r2SCAN run on KAg2HfF8 in No. 2 finished: magnetic moment = 0.00 μB/atom